tetragonal AlBN$_2$ (P$\bar{4}$m2) | PET-OMat-S (machine-learned potential) (remark: doubtful: the cell and its end members may not have kept one structure) | formation energy referenced to the F$\bar{4}$3m phases of BN and AlN 342.0 meV per atom
Al3BN4 (P-43m) | PBEsol+D3(BJ) (remark: doubtful: it includes the strain energy of another functional's geometry) | formation energy referenced to the F$\bar{4}$3m phases of BN and AlN 214.5 meV per atom
cubic AlB$_3$N$_4$ (P$\bar{4}$3m) | PW91 | formation energy referenced to the F$\bar{4}$3m phases of BN and AlN 299.7 meV per atom